DFT results

Ba2Pt6CuSi in R-3m, #166
functional: r2SCAN meta-GGA
elastic constant (C11): 190 GPa
elastic constant (C12): 93.1 GPa
elastic constant (C13): 92.2 GPa
elastic constant (C33): 167 GPa
elastic constant (C44): 25.4 GPa
elastic constant (C14): -4.9 GPa

Ba8Pt3S in R-3m, #166
functional: r²SCAN+rVV10
elastic constant (C11): 34.7 GPa
elastic constant (C12): 13.5 GPa
elastic constant (C13): 8.9 GPa
elastic constant (C33): 21.9 GPa
elastic constant (C44): 3.3 GPa
elastic constant (C14): 1.4 GPa

Pt5In in C2/m
functional: r2SCAN meta-GGA
elastic constant (C11): 309 GPa
elastic constant (C12): 203 GPa
elastic constant (C13): 189 GPa
elastic constant (C22): 297 GPa
elastic constant (C23): 189 GPa
elastic constant (C33): 335 GPa

Ti2C in Pnma, #62
functional: r2SCAN meta-GGA
elastic constant (C11): 271 GPa
elastic constant (C12): 86.5 GPa
elastic constant (C13): 131 GPa
elastic constant (C22): 371 GPa
elastic constant (C23): 91.3 GPa
elastic constant (C33): 252 GPa

LaAgW2O8 in P-1, #2
functional: r2SCAN meta-GGA
elastic constant (C24): 18.1 GPa
elastic constant (C25): -18.8 GPa
elastic constant (C26): -14.2 GPa
elastic constant (C34): 7.4 GPa
elastic constant (C35): -8.6 GPa
elastic constant (C36): -5.3 GPa

MgHg2Te3 in Cc, #9
functional: r²SCAN+rVV10
elastic constant (C44): 11.2 GPa
elastic constant (C55): 11.3 GPa
elastic constant (C66): 15.1 GPa
elastic constant (C15): 5.2 GPa
elastic constant (C25): -5.5 GPa
elastic constant (C35): -0.3 GPa

YNiRh4Ga2 in P4/mmm, #123
functional: r2SCAN meta-GGA
elastic constant (C11): 284 GPa
elastic constant (C12): 115 GPa
elastic constant (C13): 141 GPa
elastic constant (C33): 253 GPa
elastic constant (C44): 66.9 GPa
elastic constant (C66): 76.6 GPa

Mg13Ir in C2/m, #12
functional: r2SCAN meta-GGA
elastic constant (C46): 5.0 GPa

Na2CaP2O7 in P-1, #2
functional: r2SCAN meta-GGA
elastic constant (C24): 12.0 GPa
elastic constant (C25): -0.1 GPa
elastic constant (C26): 8.5 GPa
elastic constant (C34): -5.2 GPa
elastic constant (C35): -2.7 GPa
elastic constant (C36): 2.1 GPa

ordered SrMg0.5Zn1.5Sn2 in P-4m2, #115
functional: r2SCAN meta-GGA
elastic constant (C11): 78.7 GPa
elastic constant (C12): 43.2 GPa
elastic constant (C13): 26.6 GPa
elastic constant (C33): 105 GPa
elastic constant (C44): 31.8 GPa
elastic constant (C66): 25.3 GPa

Ca3NiSi3 in C2/m, #12
functional: r2SCAN meta-GGA
elastic constant (C46): 19.9 GPa

Nb5Mo4Mn in P4/mmm, #123
functional: r2SCAN meta-GGA
elastic constant (C11): 340 GPa
elastic constant (C12): 117 GPa
elastic constant (C13): 117 GPa
elastic constant (C33): 337 GPa
elastic constant (C44): 47.2 GPa
elastic constant (C66): 51.6 GPa

TaPdCu4 in F-43m, #216
functional: r2SCAN meta-GGA
elastic constant (C11): 318 GPa
elastic constant (C12): 143 GPa
elastic constant (C44): 93.0 GPa

Mg2NiCuGe2 in Ibam
functional: r2SCAN meta-GGA
elastic constant (C11): 130 GPa
elastic constant (C12): 65.2 GPa
elastic constant (C13): 54.8 GPa
elastic constant (C22): 157 GPa
elastic constant (C23): 65.2 GPa
elastic constant (C33): 131 GPa

alpha-VO(TeO3)
functional: r²SCAN+U
elastic constant (C11): 114 GPa
elastic constant (C12): 35.4 GPa
elastic constant (C13): 51.6 GPa
elastic constant (C22): 118 GPa
elastic constant (C23): 58.1 GPa
elastic constant (C33): 226 GPa

BiCu(PO4)2 in P21/m, #11
functional: r2SCAN meta-GGA
elastic constant (C46): 6.0 GPa